Calculated properties

Compound, Space group, System, Method, Remark, Result
CuIrAl4, P4/mmm, 1 + 1 superlattice, MS2, doubtful: it includes the strain energy of another functional's geometry, energy of formation -0.39 eV/atom
AlCoRuTa, F-43m, -, LDA+SOC, -, theoretical band gap 0.00 eV
Bi4Pb2ZnMg, P4/mmm, superlattice with a 2 + 2 repeat, PET-OMat-S (machine-learned potential), -, volume 29.1 Å³/atom
GaAlNp, P6/mmm, superlattice with a 1 + 1 repeat, GGA-PBEsol, -, energy of formation -0.04 eV/atom
Mo4Ir2PtAg, Pmm2, -, rSCAN, -, density of states within about 0.4 eV of the Fermi level 0.579 states/eV per atom
Pd2Pt2SiGe, P4/nmm, superlattice with a 2 + 2 repeat, GGA-PBEsol, -, density of states within about 0.4 eV of the Fermi level 0.207 states/eV per atom
FeCu3Se2S2, Cmm2, superlattice with a 1 + 1 repeat, SevenNet-l3i5 (machine-learned potential), -, energy of formation -0.26 eV/atom
Cu2MoTaTi2, P21/m, superlattice with a 2 + 2 repeat, EAM (force field), -, volume 15.6 Å³/atom
Ir6WNb, P-6m2, superlattice with a 1 + 1 repeat, GGA-PBEsol, -, volume 14.4 Å³/atom
CdZn5Se3S3, R3, 1 + 1 superlattice, r²SCAN, -, energy of formation -0.86 eV/atom
CoTi2Sb, P21/m, -, PET-OMat-S (machine-learned potential), -, energy of formation -0.40 eV/atom
BaKP, F-43m, -, r²SCAN, -, volume 37.2 Å³/atom
Fe2NiCo, Imm2, -, r²SCAN, -, net moment 1.93 μB/atom
MoWAsPBr2, P3m1, superlattice with a 1 + 1 repeat, evGW@r2SCAN, -, theoretical band gap 0.63 eV
YNi2SiGe, P4/nmm, 1 + 1 superlattice, GGA-PBEsol, -, energy of formation -0.85 eV/atom
Al6RuFeLa2, P4/mmm, superlattice with a 2 + 2 repeat, MACE-MPA-0 (machine-learned potential), -, energy of formation -0.46 eV/atom